Cd<sub>5</sub>Ru<sub>6</sub>P [#71]
functional: DFT (PBEsol)
bulk modulus K: 147 GPa